Computed values

## hydroxylated (101) surface of α-cristobalite SiO2 with 4.9 single silanol groups nm⁻², etch step (*CH2)2(*O)SiF + H(g) → (*CH2)(*O)SiF• + *CH3 (H• breaking the Si-C back bond, from the C side; CH2 in place of two of the site's O neighbours), surface unit cell of 1.63 nm²
transition-state theory on ωB97M-V//r2SCAN+rVV10 with a CCSD(T) cluster correction results
remark: this method missed its lab check on barriers; semilocal DFT tends to lower or remove radicals' barriers
common logarithm of the reaction frequency per free site in s⁻¹ at 25 °C, gas supplied at 1 Torr: -20.3
common logarithm of the reaction frequency per free site in s⁻¹ at 250 °C, gas supplied at 1 Torr: -9.4
common logarithm of the reaction frequency per free site in s⁻¹ at 600 °C, gas supplied at 1 Torr: -3.6

## clean Si(001)-2×1 with rebonded SB steps, reaction SiH3Cl(g) → SiH2Cl* + H* (dissociative adsorption) at the two atoms of the upper terrace's last dimer (bare Si and bare Si), 4.73 nm² cell
transition-state theory on rev-vdW-DF2//r2SCAN+rVV10 results
remark: r2SCAN+rVV10 missed its lab check on barriers; the steps were kept buckled, though a level form with spins is lower in some methods
log10 of the number of barrier crossings per second per free site from the gas at 1 Torr, 400 °C: 2.5
log10 of the number of barrier crossings per second per free site from the gas at 1 Torr, 600 °C: 2.4
log10 of the number of barrier crossings per second per free site from the gas at 1 Torr, 800 °C: 2.3
log10 of the number of barrier crossings per second per free site from the gas at 1 Torr, 1000 °C: 2.3
lg(k/s⁻¹), adsorbed state → TS, at 400 °C: 9.9
lg(k/s⁻¹), adsorbed state → TS, at 600 °C: 10.2